Computed values

1. trigonal NbTi4Mo [P3m1]: PBEsol average volume per atom 16.2 Å³ per atom
2. orthorhombic TiRu2RhAl2 [Cmmm]: LDA density of states within about 0.2 eV of the Fermi energy 0.421 states/eV per atom
3. monoclinic MgNb2O6 [C2/m]: MACE-MPA-0 (machine-learned potential) lowest optical phonon frequency at Γ (imaginary shown as negative) -98.26 1/cm
4. orthorhombic SrCu2SiTe4 [I222]: optB88-vdW E_f -0.45 eV per atom
5. CoInSb [F-43m]: HSE06 lowest optical phonon frequency at Γ (imaginary shown as negative) 141.9 1/cm
6. rhombohedral Ba2SeTe [R-3m]: PET-OMAD-S (machine-learned potential) average volume per atom 38.4 Å³ per atom
7. monoclinic Sr2ScNbO6 [C2/m], strained +1.2% in shear between [001] and [010]: SCAN0 calculated minimum direct band gap 5.668 eV
8. triclinic Cd2Hg4Te3SSe2 [P1]: PET-OMAD-S (machine-learned potential) B0 46 GPa
9. tetragonal RbNaLi2S2 [P4mm]: PET-OMat-S (machine-learned potential) (remark: without LO-TO splitting) highest-frequency Γ mode without LO–TO splitting 425 1/cm
10. MgHfPtZn [F-43m]: HSE12s density of states within about 0.2 eV of the Fermi energy 0.377 states/eV per atom, mean Fermi velocity ⟨vF⟩ 5.127 10⁵ m/s, Hill shear modulus 51.89 GPa, Young's modulus (Voigt–Reuss–Hill average) 137.2 GPa, C11 164.9 GPa, C12 110.9 GPa
11. rhombohedral Ca4P2HI [R-3m]: r²SCAN lowest optical phonon frequency at Γ (imaginary shown as negative) 58.01 1/cm, one-third of the trace of the high-frequency dielectric tensor 5.687, directionally averaged long-wavelength refractive index 2.385, birefringence Δn (ne − no) -0.042
12. tetragonal InGaN2 [P-4m2], external pressure of 10 GPa: r²SCAN average volume per atom 12.7 Å³ per atom
13. LiCa2NTe [P4/mmm]: optB88-vdW E_f -1.40 eV per atom
14. CaAuCuGe2 [I-4m2]: optB88-vdW density of states within about 0.2 eV of the Fermi energy 0.310 states/eV per atom
15. cubic SiN2 [Pa-3], uniaxial [111] strain of -1%: r²SCAN strain energy per atom 2.035 meV/atom, uniaxial stress (+ tensile, − compressive) -8.975 GPa
16. tetragonal Nb2Mn [I4/mcm]: PBEsol+DMFT maximum long-time d-shell magnetic moment in the paramagnetic phase 0.791 Bohr magnetons, largest instantaneous d-shell magnetic moment 2.179 Bohr magnetons, quasiparticle mass renormalization 1.508
17. tetragonal YNbGa [P4/nmm], fixed YNbSi cell: r²SCAN (remark: doubtful) ħω_p,c 2.157 eV, c-axis resistivity–mean free path product 42.10 10⁻¹⁶ Ω m²
18. rhombohedral CoIrGe2Si2 [R-3m]: PBEsol average volume per atom 14.8 Å³ per atom
19. tetragonal Cs2SnCl4I2 [I4/mmm]: PBEsol E_f -1.42 eV per atom
20. rhombohedral RbTlO2 [R3m]: PBEsol C33 152.1 GPa, C44 18.05 GPa, ν_VRH 0.345, speed of sound (longitudinal, polycrystalline) 3.769 km s⁻¹, transverse elastic wave velocity in the polycrystal 1.833 km s⁻¹, Debye temperature from elastic constants 239.7 K
21. cubic MgZrAuAg [F-43m]: PBEsol C44 60.52 GPa, ν_VRH 0.352, speed of sound (longitudinal, polycrystalline) 4.220 km s⁻¹, transverse elastic wave velocity in the polycrystal 2.018 km s⁻¹, Debye temperature from elastic constants 256.2 K
22. orthorhombic Ba2CdF6 [Immm]: optB88-vdW (remark: doubtful: it includes the strain energy of another functional's geometry) E_f -3.50 eV per atom
23. trigonal W5TaN6 [P3m1]: AM05 calculated energy gap 0.00 eV
24. rhombohedral BeHg3Te3S [R3m]: PET-OMat-S (machine-learned potential) Hill shear modulus 14.62 GPa, Young's modulus (Voigt–Reuss–Hill average) 38.97 GPa, max. Γ phonon freq. (computed cell) 514.8 1/cm, mixing energy relative to BeHg3Te4 and BeHg3S4 in the P-43m structure 13.60 meV/atom, ν_VRH 0.333, speed of sound (longitudinal, polycrystalline) 2.884 km s⁻¹